Simulation summary

We ran HSE06+D3 on YAlCl6 in C2 ((001) plane strained biaxially by +2%) and found that its average volume per atom is 28 Å^3/atom.
We ran DFT (PBEsol) on ordered Zr1.5Ti1.5CN2 in Pmm2 and found that its formation energy per atom is -1.6 eV atom⁻¹.
When LiCuBi2O2S2 in P-4m2 is calculated with HSE06+D3(BJ), the calculated bandgap is 1.7 eV.
When NaGaS2 in I-42d is calculated with PET-OMat-S (machine-learned potential), the single-crystal elastic constant C44 is 23.33 GPa, the Hill-averaged Poisson ratio is 0.327, the aggregate compressional wave velocity VP is 4.398 km/s, the transverse elastic wave velocity in the polycrystal is 2.229 km/s and the θD from the mean sound velocity is 259.0 K.
When ZrAu4 in I4/m ((001) plane strained biaxially by -1%) is calculated with MACE-MPA-0 (machine-learned potential), the average volume per atom is 18 Å^3/atom.
When PbZn4S3Se2 in Imm2 is calculated with PET-MAD-S 1.6 (machine-learned potential), the average volume per atom is 23 Å^3/atom.
When NiAg2CuIn2 in P3m1 (-4.5% biaxial (0001) strain at constant perpendicular cell length) is calculated with DFT-LDA, the mean density of states in a window of roughly ±0.2 eV centred on EF is 0.286 states/eV per atom.
We ran DFT (PBEsol) on RuCoCuAl in P4mm and found that its mean density of states in a window of roughly ±0.2 eV centred on EF is 1.169 states/eV per atom, its Fermi velocity averaged over the Fermi surface is 2.595 10⁵ m/s, its degree of spin polarisation around EF is -38.50 %, its Hill-averaged shear modulus GH is 83.59 GPa, its modulus of elasticity (Hill average) is 220.6 GPa and its single-crystal elastic constant C11 is 238.6 GPa.
When Ga4PBi3 in R3m is calculated with DFT (r2SCAN), the mean density of states in a window of roughly ±0.2 eV centred on EF is 0.088 states/eV per atom.
We ran hybrid DFT (HSE06) on Ca2HfO4 in I4/mmm and found that its formation energy per atom is -3.3 eV atom⁻¹.
When BaSrTe2 in P4/mmm is calculated with DFT (r2SCAN), the single-crystal elastic constant C33 is 77.24 GPa, the single-crystal elastic constant C44 is 13.72 GPa, the Hill-averaged Poisson ratio is 0.248, the aggregate compressional wave velocity VP is 3.485 km/s, the transverse elastic wave velocity in the polycrystal is 2.018 km/s and the θD from the mean sound velocity is 193.3 K.
When VMo2SiN2 in P4mm is calculated with LAK, the mean density of states in a window of roughly ±0.2 eV centred on EF is 0.534 states/eV per atom.
We ran PBEsol+SOC on CrRePt6 in P4/mmm and found that its mean density of states in a window of roughly ±0.2 eV centred on EF is 0.968 states/eV per atom, its largest local magnetic moment (spin contribution) is 3.083 Bohr magnetons and its largest orbital moment magnitude on any atom is 0.093 Bohr magnetons.
When CoPtPd2Si5 in P3m1 (uniaxial [0001] strain of +1.5%) is calculated with HSEsol+SOC, the calculated bandgap is 0.0 eV.
When MnCoLiAu6 in Cm is calculated with hybrid DFT (HSE06) (remark: doubtful: the cells may be in different spin or electronic states, so their differences needn't come from the stated change), the net spin moment is 0.8 μB/atom.
When TiCo4Cu in F-43m is calculated with DFT (PBEsol), the unit-cell parameter a is 6.501 angstrom, the ρ is 8.391 g/cc and the average nearest-neighbor distance ⟨dNN⟩ is 2.426 angstrom.
We ran HSE06+D3(BJ) on GeH3BCl5NSi in P2_1/m and found that its calculated minimum direct band gap is 6.456 eV and its orientationally averaged effective hole mass (harmonic average) is 2.472 m_e.
When HfTaCoSi2 in I-4m2 is calculated with DFT-LDA (remark: doubtful), the frequency of the lowest Γ-point optical mode (negative values denote imaginary frequencies) is -132.3 cm^-1.
We ran hybrid DFT (HSE06) on LaYO2Te in I4mm and found that its formation energy per atom is -3.2 eV atom⁻¹.
When AsSeF in P2_1 is calculated with HSE06+D3(BJ), the B0 is 18 GPa.
We ran DD-PBE0 on BaClI in C2/m and found that its calculated minimum direct band gap is 6.726 eV.
When Cu3Se2 in R32 (+3.6% biaxial (0001) strain at constant perpendicular cell length) is calculated with AM05, the mean density of states in a window of roughly ±0.2 eV centred on EF is 0.842 states/eV per atom.
When PdCuSb4 in P4/mmm is calculated with SevenNet-l3i5 (machine-learned potential), the single-crystal elastic constant C11 is 90.16 GPa, the single-crystal elastic constant C12 is 101.0 GPa, the single-crystal elastic constant C13 is 79.47 GPa, the single-crystal elastic constant C33 is 107.4 GPa and the single-crystal elastic constant C44 is -5.82 GPa.
We ran PET-MAD-S 1.6 (machine-learned potential) on AgAuZnSiS4 in I-4 (remark: without LO-TO splitting) and found that its top zone-centre optical mode is 497 cm^-1.
We ran hybrid DFT (HSE06) on TiRhCuSn in F-43m and found that its frequency of the lowest Γ-point optical mode (negative values denote imaginary frequencies) is 114.2 cm^-1.
We ran PET-OMat-S (machine-learned potential) on WTi2Mo2C5 in R3m ((0001) plane strained biaxially by -3.6%) and found that its elastic strain energy is 40.94 meV/atom and its mean in-plane stress (negative in compression) is -18.02 GPa.
When NaCuBi2O2S2 in P-4m2 is calculated with revTPSS, the median optical transition energy E_med is 4.305 eV.
When germanium diselenide in Fdd2 ((100) plane strained biaxially by -2.4%) is calculated with DFT (r2SCAN), the unit-cell parameter a is 12.62 angstrom, the b lattice parameter is 23.30 angstrom, the unit-cell parameter c is 7.204 angstrom, the ρ is 4.339 g/cc, the average nearest-neighbor distance ⟨dNN⟩ is 2.361 angstrom and the shortest Se nearest-neighbour distance is 2.351 angstrom. In the lab, unstrained GeSe2 (layered, α-GeS2 type, P21/c) shows a density of 4.39 g/cm³.
We ran PET-MAD-S 1.6 (machine-learned potential) on Ag2F3 in R-3c (R-3 starting geometry) and found that its average volume per atom is 15 Å^3/atom.
When BaAs3 in P2_1/c is calculated with revPBE0, the calculated bandgap is 2.3 eV.
We ran MACE-MPA-0 (machine-learned potential) on LiAlPb2O6 in P-31m and found that its single-crystal elastic constant C44 is 50.61 GPa, its Hill-averaged Poisson ratio is 0.301, its aggregate compressional wave velocity VP is 5.301 km/s, its transverse elastic wave velocity in the polycrystal is 2.831 km/s and its θD from the mean sound velocity is 412.8 K.
When zirconium triselenide in Cmcm (1 GPa) is calculated with r2SCAN+D3(BJ), the unit-cell parameter a is 5.387 angstrom, the b lattice parameter is 18.81 angstrom, the unit-cell parameter c is 3.743 angstrom, the ρ is 5.746 g/cc, the average nearest-neighbor distance ⟨dNN⟩ is 2.539 angstrom and the shortest Zr nearest-neighbour distance is 2.727 angstrom.